ω-tungsten diboride(10-12) surface | r2SCAN+rVV10 | surface energy 2.8 J/m²